Computed values

* atomic O adsorbed on bare α-Al2O3(1-102), coverage 0.82 per nm²: RPBE-D3//r2SCAN+rVV10 (remark: not checked against measurements) adsorbate binding energy Eb (more negative = stronger binding) -1.80 eV, E(adsorbate/surface) − E(surface) − ½E(O2) 1.09 eV
* HfCp2Me2 adsorbed on bare θ-TaN(0001), ending in Ta, coverage 1.12 per nm², intact: rev-vdW-DF2 (remark: the same calculation in r2SCAN+rVV10 missed its lab check; partly dissociated, with a bond stretched by over 18%; the surface is metastable, as it has a lower form; at best metastable, as a reacted form is lower in r2SCAN+rVV10) adsorbate binding energy Eb (more negative = stronger binding) -2.52 eV
* atomic H adsorbed on TiN(111), with a full layer of O in the places of the next N, coverage 1.08 per nm²: r2SCAN+rVV10 (remark: not checked against measurements; an idealized termination) adsorbate binding energy Eb (more negative = stronger binding) -2.37 eV, E(adsorbate/surface) − E(surface) − ½E(H2) -0.03 eV
* atomic H adsorbed on InP(100)-(2×2), ending in P dimers with one H each, coverage 0.72 per nm²: RPBE-D3//r2SCAN+rVV10 (remark: not checked against measurements; a self-trapped state could be lower; the gap nearly closes, so it's sensitive to the cell and method) adsorbate binding energy Eb (more negative = stronger binding) -1.66 eV, E(adsorbate/surface) − E(surface) − ½E(H2) 0.63 eV
* MeNH2 adsorbed on α-cristobalite SiO2(101) with 4.9 single silanols per nm², coverage 0.61 per nm², intact: rev-vdW-DF2//r2SCAN+rVV10 (remark: the same calculation in r2SCAN+rVV10 missed its lab check) adsorbate binding energy Eb (more negative = stronger binding) -0.86 eV
* F on the clean (001) surface of monoclinic WO3, coverage 0.92 per nm²: RPBE-D3//r2SCAN+rVV10 (remark: not checked against measurements; a self-trapped state could be lower; the gap nearly closes, so it's sensitive to the cell and method) adsorbate binding energy Eb (more negative = stronger binding) -1.40 eV, E(adsorbate/surface) − E(surface) − ½E(F2) -0.42 eV
* HI on an a-HfO2 surface with an OH density of 6.7 nm⁻², coverage 0.84 per nm², intact: rev-vdW-DF2//r2SCAN+rVV10 (remark: not checked against measurements; one small patch, and a learned potential made the glass; at best metastable, as a reacted form is lower in r2SCAN+rVV10) adsorbate binding energy Eb (more negative = stronger binding) -0.45 eV
* CpH adsorbed on Si-terminated ZrSi2(021) (axes c < a < b): RPBE//rev-vdW-DF2 (remark: the same calculation in rev-vdW-DF2 missed its lab check) adsorption energy ΔE_ads (exothermic negative) -0.26 eV, formation energy w.r.t. CH4(g) + H2(g) 6.24 eV
* pyridine adsorbed on Si(100)-(2×1), with one Cl on each dimer atom, coverage 0.85 per nm², intact: HSE06-D3//r2SCAN+rVV10 (remark: not checked against measurements) adsorbate binding energy Eb (more negative = stronger binding) -0.33 eV
* Ti(NMe2)4 adsorbed on bare Ru(0001), coverage 0.99 per nm², intact: r2SCAN+rVV10 (remark: this method missed its lab check) adsorbate binding energy Eb (more negative = stronger binding) -3.74 eV
* XeF2 adsorbate on dimerized Si0.5Ge0.5(100), 2×1 reconstruction, every dimer atom carrying exactly one Cl, coverage 0.82 per nm², intact: rev-vdW-DF2//r2SCAN+rVV10 (remark: not checked against measurements; one random arrangement of the alloy; at best metastable, as a reacted form is lower in r2SCAN+rVV10) adsorbate binding energy Eb (more negative = stronger binding) -0.33 eV
* CoCp(CO)2 adsorbed on bare Mo(110), coverage 0.89 per nm², intact: rev-vdW-DF2 (remark: the same calculation in r2SCAN+rVV10 missed its lab check) adsorbate binding energy Eb (more negative = stronger binding) -4.12 eV
* SiI4 adsorbed on the Ni/Si termination of NiSi(111): optB88-vdW//rev-vdW-DF2 (remark: the same calculation in rev-vdW-DF2 missed its lab check; some starts fell apart, so it may be short-lived) adsorption energy ΔE_ads (exothermic negative) -0.91 eV, E_form (ref. HI(g), SiH4(g), H2(g)) -3.65 eV
* SiMe3Cl adsorbed on bare β-Si3N4(0001), coverage 0.67 per nm², intact: RPA@PBEsol//r2SCAN+rVV10 (remark: not checked against measurements; the surface is metastable, as it has a lower form; at best metastable, as a reacted form is lower in r2SCAN+rVV10) adsorbate binding energy Eb (more negative = stronger binding) -1.00 eV
* SiH3Cl adsorbed on Si-terminated tetragonal MoSi2(112) precovered with 16.9 Si per nm², 1.24 nm² cell: optB88-vdW//rev-vdW-DF2 (remark: the same calculation in rev-vdW-DF2 missed its lab check on clean surfaces; the surface itself rearranges; the layer rearranges into a lower form than its reference; the layer has a lower arrangement that the search missed) adsorption energy ΔE_ads (exothermic negative) -0.44 eV, E_ads − E_ads(clean surface), positive if weaker -0.05 eV
* SiHCl3/Si-terminated CoSi2(111) with an Cl precoverage of 9.0 nm⁻², 1.12 nm² cell: RPBE//rev-vdW-DF2 (remark: the same calculation in rev-vdW-DF2 missed its lab check on clean surfaces; the surface itself rearranges; may include a further rebuilding of the surface) adsorption energy ΔE_ads (exothermic negative) 0.15 eV, E_ads − E_ads(clean surface), positive if weaker -0.07 eV
* CO adsorbed on bare Ge(100), with buckled dimers (p(2×2)), coverage 0.78 per nm², intact: r2SCAN+rVV10 (remark: this method missed its lab check) adsorbate binding energy Eb (more negative = stronger binding) -0.75 eV
* HF adsorbed on graphite(0001), coverage 0.77 per nm², intact: r2SCAN+rVV10 (remark: not checked against measurements) adsorbate binding energy Eb (more negative = stronger binding) -0.15 eV
* CH3Cl adsorbed on Si-terminated C49-TiSi2(021) (axes a < c < b): rev-vdW-DF2 (remark: this method missed its lab check) adsorption energy ΔE_ads (exothermic negative) -0.28 eV, E_form (ref. CH4(g), HCl(g), H2(g)) 0.56 eV
* AlMe2Cl adsorbed on AlN(10-10), with one F on each top Al and one H on each top N, coverage 1.08 per nm², intact: HSE06-D3//r2SCAN+rVV10 (remark: not checked against measurements; counts from the monomer, though the vapour can be largely dimers) adsorbate binding energy Eb (more negative = stronger binding) -1.23 eV
* adsorbed CH2F2 on hydroxylated anatase-TiO2(001), 4.7 terminal OH/nm², coverage 0.78 per nm², intact: r2SCAN+rVV10 (remark: not checked against measurements; the real surface's reconstruction is left out) adsorbate binding energy Eb (more negative = stronger binding) -0.38 eV
* Ta(CH3)3Cl2/TaSi2(10-12) (Si-terminated): optB88-vdW//rev-vdW-DF2 (remark: the same calculation in rev-vdW-DF2 missed its lab check) adsorption energy ΔE_ads (exothermic negative) -1.09 eV, formation energy referenced to solid Ta and gas-phase CH4, HCl and H2 -0.48 eV
* HBr adsorbed on bare bixbyite Y2O3(111), coverage 0.52 per nm², intact: r2SCAN+rVV10 (remark: not checked against measurements; at best metastable, as a reacted form is lower in r2SCAN+rVV10) adsorbate binding energy Eb (more negative = stronger binding) -0.52 eV